{"formula": "V_Si close to the interface of Si grown pseudomorphically on Si0.75Ge0.25(001)", "case": "2.0 Å into the Si from interface 1, at a site bonded to 4 Si", "xc": "hybrid DFT (HSE06)", "remark": "one site in one model; this method missed its lab check", "one third of the trace of the 29Si hyperfine tensor A, atom with the most spin, charge state -1 [MHz]": -369.0}
{"formula": "aqueous species Ce(C2O4)(OH)(H2O)5⁺", "case": "square antiprismatic, singlet, ligand bound by 2 carboxyl O; ligand, in any protonation state: oxalate", "xc": "B3LYP-D4/C-PCM with no outer waters", "highest harmonic vibrational frequency [cm^-1]": 3832}
{"formula": "amorphous Ga2O3", "case": "O atom (neighbours Ga at 1.86 Å (which has 4 O), Ga at 1.87 Å (4 O), Ga at 1.92 Å (4 O); 2.36 Å from the defect) at an O vacancy (charge 0; the missing O was bonded to 3 Ga; nearest metals Ga at 1.6 Å, Ga at 1.8 Å, Ga at 2.1 Å, Ga at 3.1 Å and Ga at 3.3 Å)", "xc": "LAK on r2SCAN geometries", "remark": "such values missed their lab check; a learned potential made the glass", "oxygen-17 quadrupolar coupling C_Q [MHz]": 6.09, "asymmetry parameter η of the electric field gradient tensor": 0.46}
{"formula": "clean Ir(111)", "case": "band of the skeletal bend at N bonded to two C, Ir and Ti (mixed with the symmetric Ti-N stretch of N bonded to two C, Ir and Ti; rock of CH3 bonded to N; the higher in wavenumber of 2 such; one mode per cell) at the reacting site after the step Ti(NMe2)4 → Ti(NMe2)3* + NMe2*, 1.0 nm² cell", "xc": "rev-vdW-DF2", "remark": "such values missed their lab check in r2SCAN+rVV10; the product may have lower forms", "harm. freq. [cm^-1]": 520}
{"formula": "gas-phase activation of NH3 by Cu(acac) to give the oxidative addition product CuH(acac)(NH2)", "case": "acac: acetylacetonate", "xc": "PW6B95-D3(BJ)//ωB97X-D3(BJ)", "remark": "the same calculation in ωB97M-V missed its lab check on activation energies", "enthalpy of activation at 298 K (triplet pathway, from separated reactants) [kJ mol⁻¹]": 242.6}
{"formula": "alpha-quartz GeO2", "sg": "P3121", "case": "F on O's site next to a vacancy of O, in its lowest form at each charge", "xc": "hybrid DFT (HSE06)", "remark": "not checked against measurements", "ΔE^f (q = +1, EF = Ev, hydrostatic, ΔV/V0 = -1.5%) [meV]": -40, "ΔE^f (q = +1, EF = Ev, hydrostatic, ΔV/V0 = +1.5%) [meV]": 38, "strain-induced shift in formation energy under -2% in-plane biaxial strain on (001), q = +1, EF = E_VBM [meV]": -88, "strain-induced shift in formation energy under +2% in-plane biaxial strain on (001), q = +1, EF = E_VBM [meV]": 106, "strain-induced shift in formation energy for the lowest-energy defect orientation, uniaxial stress along [100], -1% strain, q = +1, EF = E_VBM [meV]": -41, "strain-induced shift in formation energy for the lowest-energy defect orientation, uniaxial stress along [100], +1% strain, q = +1, EF = E_VBM [meV]": 4}
{"formula": "Cl-terminated Si(100)-(2×1) (one Cl per dimer atom)", "case": "Zn atom (in CH3Zn; bonded to C, and to Cl of the surface) of reacted ZnMe2 (split into CH3ClZn (with Cl from the slab, with no bond to the surface) and CH3 (on Si)), coverage 0.85 per nm²", "xc": "HSE06 ΔSCF on r2SCAN+rVV10 geometries", "remark": "its lab check passed, but had no case like this; its calibration, in a metal, may not carry over; other products may be lower", "EB(Zn 2p3/2) (adsorbate-free surface E_vac = 0, calibrated to one experimental line) [eV]": 1028.56}
{"formula": "clean Cu(100)", "case": "ordered monolayer of the sulfonic acid C6H6O3S (R-SO3H → RSO3* + ½ H2, R = phenyl)", "xc": "BEEF-vdW on rev-vdW-DF2 geometries", "remark": "not checked against measurements; a small difference, which magnifies errors", "reaction energy per additional molecule as coverage goes from 3.94 to 4.51 nm⁻² (negative if favourable) [eV]": -0.4, "reaction energy per additional molecule as coverage goes from 4.51 to 5.26 nm⁻² (negative if favourable) [eV]": 2.3}
{"formula": "α-quartz SiO2(0001) with 9.7 geminal silanols per nm², after 9.7 exchanges per nm² of OH for F", "case": "one impact of a neutral 50 eV Ar atom, incident along the normal, aimed at a point 0.1 Å from the highest Si atom, on a line that passes 0.91 Å from F 1.3 Å above the top and 0.10 Å from Si at the top, slab at 0 K, depths below the host's highest atom, negative above it", "xc": "r2SCAN molecular dynamics", "remark": "one trajectory, not a mean", "depth of the projectile at t = 0.8 fs [Å]": -4.43, "depth of the projectile at t = 5 fs [Å]": -3.78, "depth of the projectile at t = 9.2 fs [Å]": -3.13, "depth of the projectile at t = 13.4 fs [Å]": -2.51, "depth of the projectile at t = 19 fs [Å]": -1.83, "depth of the projectile at t = 24.9 fs [Å]": -1.31}
{"formula": "Sn-site Re in free-standing 1T-SnS2 single layer", "xc": "dielectric-dependent range-separated hybrid r2SCAN", "remark": "a charge is only barely stable", "stable charge state at midgap Fermi level [e]": 0.00, "q_max (stable charge states) [e]": 1, "lowest thermodynamically stable charge state [e]": -2}
{"formula": "rutile MgF2", "sg": "P42/mnm, No. 136", "case": "Er dopant on a Mg site, with chemical potentials relative to the elements of 0 eV for Er and 0 eV for Mg", "xc": "r2SCAN with HSE06 band edges", "remark": "the guest's 4f shell is frozen; not checked against measurements", "formation energy at the VBM for charge state +1 [eV]": -6.39, "defect formation energy E^f for a mid-gap Fermi level [eV]": -1.66}
{"formula": "V_Si near the interface of HfO2-capped SiO2 on Si(001)", "case": "7.2 Å into the Si from interface 1, the upper (001) face of Si against SiO2, at a site bonded to 4 Si, Fermi level at the VBM of Si, against Si", "xc": "hybrid DFT (HSE06)", "remark": "one site in one model; a nearby site is lower; a lower state of another sort isn't counted; not checked against measurements", "formation energy (q = +2) [eV]": 4.09, "formation energy (q = +1) [eV]": 3.97, "formation energy (q = 0) [eV]": 4.20}
{"formula": "amorphous HfO2 on amorphous InGaZn4O7", "case": "Ga atom (bonded to 3 O at 1.92 to 1.99 Å and 1 Hf at 3.13 Å; 1.5 Å from the defect's centre; 0.5 Å into the amorphous InGaZn4O7 from the interface) at an O vacancy (charge 0; 0.6 Å into the amorphous InGaZn4O7 from the interface) in a stack", "xc": "HSE06 ΔSCF", "remark": "atoms' shifts narrowly missed their lab check; one small model of the interface", "Ga 2p CLS vs. the same atom with the defect absent [eV]": -0.79}
{"formula": "tetragonal SrTiO3(001) with SrO termination, initially bare, after exchange of 2.5 O/nm², each for 2 F", "case": "1.21 nm² cell", "xc": "r2SCAN+rVV10", "no. of broken back bonds (whole cell)": 0}
{"formula": "HfZrO4", "sg": "Pc", "case": "N on O's site next to Ta on Hf's site, polar orthorhombic phase, Hf and Zr in alternate (001) planes, charge +2, on the O site with 2 Hf at 2.04 to 2.13 Å and 1 Zr at 2.17 Å", "xc": "DFT (r2SCAN)", "remark": "such values missed their lab check", "initial-state ΔBE(O 1s) vs. defect-free crystal (single atom at r = 1.4 Å from defect center) [eV]": 2.61, "initial-state ΔBE(O 1s) vs. defect-free crystal (single atom at r = 2.1 Å from defect center) [eV]": 0.77, "initial-state ΔBE(O 1s) vs. defect-free crystal (single atom at r = 2.2 Å from defect center) [eV]": 0.40, "initial-state ΔBE(O 1s) vs. defect-free crystal (single atom at r = 2.5 Å from defect center) [eV]": 0.79, "initial-state ΔBE(O 1s) vs. defect-free crystal (single atom at r = 2.7 Å from defect center) [eV]": 0.64, "initial-state ΔBE(O 1s) vs. defect-free crystal (single atom at r = 3.0 Å from defect center) [eV]": 0.69}
{"formula": "As vacancy close to the interface between Al2O3 and the As-terminated GaAs(001) surface", "case": "9.4 Å into the GaAs from interface 1, the upper As-terminated (001) face of GaAs against Al2O3, at a site bonded to 4 Ga", "xc": "TASK", "remark": "one site in one model; one charge is only metastable; the same calculation in HSE06 missed its lab check", "ε(+3/+2) − E_VBM, GaAs [eV]": -0.13, "ε(+3/+1) − E_VBM, GaAs [eV]": -0.37, "ε(+2/+1) − E_VBM, GaAs [eV]": -0.61}
{"formula": "an O vacancy near the interface of Si4O5N2 on Si(001)", "case": "0.3 Å into the amorphous Si4O5N2 from interface 1, total charge 0, reaction: Si-Si + H2S → Si-SH + H-Si", "xc": "HISS + transition-state theory with a kT/h prefactor", "remark": "one path at one site in one model; not checked against measurements", "order of magnitude, log10(k/s⁻¹), of the forward rate with zero-point vibrational energy correction at 125 °C": -16.4, "order of magnitude, log10(k/s⁻¹), of the forward rate with zero-point vibrational energy correction at 400 °C": -4.2, "log10 of the reverse-reaction rate per second with zero-point vibrational energy correction, 125 °C": -20.1, "log10 of the reverse-reaction rate per second with zero-point vibrational energy correction, 400 °C": -6.4}
{"formula": "zinc-blende GaAs", "sg": "F-43m", "case": "S on As's site next to Si on As's site, in its lowest form at each charge", "xc": "DD-r2SCAN", "algebraically smallest eigenvalue of Pij, the elastic dipole tensor, in the 0 charge state (positive if the crystal expands) [eV]": -1.9, "intermediate principal elastic dipole component, charge 0 (sign convention: positive = expansive) [eV]": -1.8, "maximum eigenvalue of the elastic dipole tensor Pij for q = 0 (positive = expansive) [eV]": -1.4}
{"formula": "SiHCl3* → SiCl3* + H* on Si-terminated IrSi(011) (b < a < c) with 7.6 Cl nm⁻² preadsorbed", "case": "1.57 nm² cell", "xc": "harmonic transition-state theory on rev-vdW-DF2", "remark": "this method missed its lab check on clean surfaces' barriers; the layer rearranges into a higher form than its reference, and a lower one may exist; may be too fast, as any rise to the separated fragments isn't counted", "log10 of the rate constant of the forward reaction in s⁻¹ at 200 °C": -1.0, "log10 of the rate constant of the forward reaction in s⁻¹ at 300 °C": 1.1, "log10 of the rate constant of the forward reaction in s⁻¹ at 400 °C": 2.6, "base-10 logarithm of the reaction probability per incident gas molecule at 300 °C, if not blocked by the layer": -12.5}
{"formula": "bare RuAl(110)", "case": "surface Ru atom (bonded to 6 Al and 4 Ru, and to Ru of the adsorbate; level with the adsorbate-free surface's top heavy atom) beside intact adsorbed RuCp2, coverage 1.00 per nm²", "xc": "r2SCAN+rVV10", "remark": "partly dissociated, with a bond stretched by over 18%; at best metastable, as a reacted form is lower", "d_min(Ru–Al) [Å]": 2.55, "longest Ru–Al bond [Å]": 2.66, "lower end of the Ru–Ru bond-length range [Å]": 2.85, "Ru-Ru bond length (max) [Å]": 3.11, "Ru–Ru bond length to the adsorbate [Å]": 2.44}
{"formula": "TiN", "sg": "Fm-3m", "case": "(331) surface, unreconstructed, vicinal to Ti-ended (111), second lowest-energy edge termination in PBEsol at midway chemical potentials, whose least coordinated atom is Ti with 2 neighbours, with 0.33 fewer N atoms per period than the crystal and its terraces would have", "xc": "LDA on rescaled PBEsol geometries", "remark": "not checked against measurements", "work function [eV]": 3.9, "observed": "TiN (Fm-3m): work function 4.7 eV"}
{"formula": "bilayer of α-In2Se3-type Ga2Te3 (fourfold side down) in AbBcA CaAbC stacking", "case": "sites lettered from the bottom, anions in capitals", "xc": "optB86b-vdW", "remark": "not checked against measurements; rough, as the gap is nearly or fully closed; a layer's own planes slip at some shifts, so it may keep its form only by symmetry", "VB edge position relative to E_vac on the upper side [eV]": -5.235, "CBM vs. vacuum (top surface) [eV]": -5.293}
{"formula": "Co", "sg": "Fm-3m", "case": "step along [011] on the (100) surface, unreconstructed, one layer high, from the vicinal (11 -1 1) surface with terraces 13.5 Å wide", "xc": "RPBE on rescaled PBEsol geometries", "remark": "the same calculation in r2SCAN+rVV10 missed its lab check", "step energy per repeat unit along the edge [meV]": 188, "step energy per unit length [meV/Å]": 74.7}
{"formula": "NbCp adsorbed on Si-terminated NbSi2(10-12) precovered with 15.6 Si per nm²", "case": "1.53 nm² cell", "xc": "rev-vdW-DF2", "remark": "the layer is metastable", "sum of net atomic Bader charges over the adsorbate [e]": 0.77, "work function change upon adsorption, ΔΦ [eV]": -0.28, "top harmonic vibrational frequency of the adsorbed species [cm^-1]": 3156}